DFT results

compound & system & method & remark & result \\
\hline
methyl-terminated amorphous SiO2 with residual OH (2.8 Si-CH3 and 1.4 OH per nm²), a model of SiOCH & reaction O-H* + RuCpEt(CO)2 → O-Ru(C5H5)(CO)2* + C2H6 (RuCpEt(CO)2 = dicarbonyl(cyclopentadienyl)(ethyl)ruthenium) at a full inhibitor layer of (dimethylamino)trimethylsilane (bound by SiMe3(NMe2) + H* → SiC3H9* + C2H7N; 0.7 per nm²), 1.45 nm² cell, gas at 10 Pa & transition-state theory on rev-vdW-DF2//r2SCAN+rVV10 & not checked against measurements; a higher saddle may lie on the way; an unconfirmed saddle; one patch of a glass that a learned potential made; the slab may have a lower form; with estimated vibrations & log10 of the rate constant from the adsorbed state in s⁻¹ at 250 °C -13.0 \\
a-Al2O3 (7.2 OH/nm²) & reaction O-H* + MoOF4 → O-MoOF3* + HF at a full inhibitor layer of aniline (bound by aniline + OH* → C6H6N* + H2O; 4.5 per nm²), 1.11 nm² cell, gas at 10 Pa & transition-state theory on rev-vdW-DF2//r2SCAN+rVV10 & not checked against measurements; from a constrained structure, not a true saddle; one patch of a glass that a learned potential made; the slab has a lower form; the true top may be higher; with estimated vibrations & log10 of the rate constant from the adsorbed state in s⁻¹ at 400 °C -4.2 \\
NH2/NH-terminated amorphous Si3N4 (4.3 NH2/nm², 4.3 NH/nm²) & reaction N-H* + Ru(PhEt)(Et-chd) → N-Ru(Et-chd)(PhEt·H)* (Ru(PhEt)(Et-chd) = (1-ethyl-1,4-cyclohexadiene)(ethylbenzene)ruthenium) at a full inhibitor layer of acetic acid (bound by AcOH + NH2* → C2H3O2* + NH3; 4.3 per nm²), 1.16 nm² cell, gas at 10 Pa & transition-state theory on ωB97M-V//r2SCAN+rVV10 & not checked against measurements; crowded by its periodic images; its edge-sharing tetrahedra may be unusually reactive; one patch of a glass that a learned potential made; the slab has a lower form; with estimated vibrations & log10 of the rate constant from the adsorbed state in s⁻¹ at 250 °C -21.2 \\
a-HfO2 (6.7 OH/nm²) & reaction O-H* + Hf(MeCp)2Me2 → O-Hf(MeCp)2Me* + CH4 (Hf(MeCp)2Me2 = dimethylbis(methylcyclopentadienyl)hafnium) at a full inhibitor layer of aniline (bound by aniline + OH* → C6H6N* + H2O; 4.2 per nm²), less one molecule per cell,, 1.19 nm² cell, gas at 10 Pa & transition-state theory on HSE06-D3(BJ)//r2SCAN+rVV10 & not checked against measurements; a surface atom is drawn up, over an unknown barrier; an unconfirmed saddle; one patch of a glass that a learned potential made; with estimated vibrations & log10 of the rate constant from the adsorbed state in s⁻¹ at 250 °C -9.7 \\
clean Ru(0001) surface & reaction RuO4 → RuO4* (between the inhibitors) at a full inhibitor layer of CF3COOH (bound by CF3COOH → C2O2F3* + ½ H2; 6.3 per nm²), less one molecule per cell,, 1.57 nm² cell, gas at 10 Pa & transition-state theory on optB88-vdW//r2SCAN+rVV10 & not checked against measurements; from a constrained structure, not a true saddle; the inhibitors move aside, over an unknown barrier; the top may be a constrained point on the way into the layer; with estimated vibrations & log10 of the rate constant from the adsorbed state in s⁻¹ at 250 °C 2.8 \\
TiN (100), bare & reaction [C4H9S]* + MoOCl4 → Cl* + [C4H9S]MoOCl3* at a full inhibitor layer of butanethiol (bound by BuSH → C4H9S* + ½ H2; 5.6 per nm²), less one molecule per cell,, 1.78 nm² cell, gas at 10 Pa & transition-state theory on rev-vdW-DF2//r2SCAN+rVV10 & not checked against measurements; from a constrained structure, not a true saddle; the adsorbed precursor is ionized, so this holds only at about one per cell; the reference layer relaxed to a lower form; the top may be a constrained point on the way into the layer; with estimated vibrations & log10 of the rate constant from the adsorbed state in s⁻¹ at 400 °C 7.0 \\
clean W(110) surface & reaction [C5H14NSi]* + HfI4 → I* + [C5H14NSi]HfI3* at a full inhibitor layer of (dimethylamino)trimethylsilane (bound by SiMe3(NMe2) → SiC5H14N* + ½ H2; 2.0 per nm²), 1.48 nm² cell, gas at 10 Pa & transition-state theory on optB88-vdW//r2SCAN+rVV10 & not checked against measurements; the top may be a constrained point on the way into the layer; with estimated vibrations & log10 of the rate constant from the adsorbed state in s⁻¹ at 250 °C 0.1 \\